Computed values

When Sc3Cu4Ge4 (space group Immm) is calculated with r2SCAN meta-GGA, the Ge 4p PDOS per atom integrated over occupied states is 3.4 and the occupied Ge 4p band centre relative to E_F is -3.32 eV.
When VRu (space group P2/m) is calculated with r2SCAN meta-GGA, the mean Bader atomic volume of vanadium is 9.4 Å³ and the mean Bader atomic volume of ruthenium is 17.5 Å³.
When Nd2RhSi3 (space group P6/mmm) is calculated with r2SCAN meta-GGA, the electric field gradient (EFG) V_zz at rhodium nuclei is 13.1 ×10²¹ V/m², the EFG asymmetry (Rh) is 0.00, the electric field gradient (EFG) V_zz at silicon nuclei is -1.83 ×10²¹ V/m² and the EFG asymmetry (Si) is 0.68.
When Cs2BiPaO6 (space group Fm-3m) is calculated with r2SCAN meta-GGA, the Pa 6d PDOS per atom integrated over occupied states is 1.7, the DOS-weighted average of E − E_VBM over occupied Pa 6d states is -2.77 eV, the Pa 5f PDOS per atom integrated over occupied states is 1.5, the DOS-weighted average of E − E_VBM over occupied Pa 5f states is -1.48 eV, the O 2p PDOS per atom integrated over occupied states is 4.8 and the DOS-weighted average of E − E_VBM over occupied O 2p states is -1.46 eV.
When Rb5ErHfMo6O24 (space group R-3c) is calculated with HSE06 hybrid DFT (remark: 4f levels left out), the computed direct band gap is 5.35 eV.
We ran r2SCAN meta-GGA on Ba2CuSn3 (space group Fmmm) (remark: metallic, and in good metals electrons carry most of the heat) and found that its bulk/shear modulus ratio is 1.46, its speed of longitudinal sound waves is 3.69 km s⁻¹, its transverse sound velocity is 2.21 km s⁻¹, its average sound speed v_avg is 2.44 km s⁻¹, its Debye temp. is 227 K and its glass limit of κ_lat is 0.44 W m-1 K-1.
We ran r2SCAN+U on BaNdFe2O5 (space group Pmma) and found that its second-order elastic constant C11 is 224 GPa, its second-order elastic constant C12 is 152 GPa, its second-order elastic constant C13 is 69.1 GPa, its second-order elastic constant C22 is 243 GPa, its second-order elastic constant C23 is 71.5 GPa and its second-order elastic constant C33 is 199 GPa.
When ordered CaCu2Sn0.5Ge1.5 (space group P-4m2) is calculated with r2SCAN meta-GGA, the real part of the dielectric function at 633 nm is -8.1 and the ε″(633 nm) is 8.4.
When LaRhIn4 (space group Cmcm) is calculated with r2SCAN meta-GGA, the La 5d PDOS per atom integrated over occupied states is 2.2, the occupied La 5d band centre relative to E_F is -2.18 eV, the La 4f PDOS per atom integrated over occupied states is 0.1, the occupied La 4f band centre relative to E_F is -1.34 eV, the Rh 4d PDOS per atom integrated over occupied states is 8.5 and the occupied Rh 4d band centre relative to E_F is -2.29 eV.
When kesterite Cu2BeSnSe4 is calculated with r2SCAN + spin-orbit coupling, the split-off energy Δ_so is 0.14 eV, the valence-band spin-splitting energy is 3 meV, the linear-in-k valence-band spin-splitting parameter is 0.13 eV Å and the energy separation of the spin-split conduction bands is 0.00 meV.
When NaCoRuCl6 (space group C2) is calculated with r2SCAN+U, the electric field gradient (EFG) V_zz at sodium nuclei is -0.30 ×10²¹ V/m², the EFG asymmetry (Na) is 0.06, the Na quadrupolar coupling constant C_Q (absolute value) is 0.757 MHz, the max. NQR freq. (Na) is 0.379 MHz, the electric field gradient (EFG) V_zz at cobalt nuclei is 8.08 ×10²¹ V/m² and the EFG asymmetry (Co) is 0.10.
We ran r2SCAN meta-GGA on La2Pt4InSi3 (space group P-4m2) and found that its electric field gradient (EFG) V_zz at lanthanum nuclei is 7.39 ×10²¹ V/m², its EFG asymmetry (La) is 0.34, its La quadrupolar coupling constant C_Q (absolute value) is 36.8 MHz, its max. NQR freq. (La) is 7.79 MHz, its electric field gradient (EFG) V_zz at indium nuclei is -9.48 ×10²¹ V/m² and its EFG asymmetry (In) is 0.00.
When PdCuSn (space group I4mm) is calculated with r2SCAN meta-GGA, the Sn 5p PDOS per atom integrated over occupied states is 2.8 and the occupied Sn 5p band centre relative to E_F is -3.93 eV.
We ran r2SCAN meta-GGA on CsPdF3 (space group Pm-3m) and found that its mean Bader atomic volume of cesium is 29.7 Å³, its mean Bader atomic volume of palladium is 14.3 Å³ and its mean Bader atomic volume of fluorine is 13.2 Å³.
We ran r2SCAN meta-GGA on CaBi(BO3)2 (space group R-3) and found that its mean Bader atomic volume of calcium is 11.9 Å³, its mean Bader atomic volume of bismuth is 15.4 Å³, its mean Bader atomic volume of boron is 1.6 Å³ and its mean Bader atomic volume of oxygen is 15.2 Å³.
We ran r2SCAN+rVV10 on Rb2Ni2UTe4 (space group P-1) and found that its absolute value of the spin moment μ_S at the Ni site (SOC included) is 0.85 μ_B and its absolute value of the spin moment μ_S at the U site (SOC included) is 2.10 μ_B.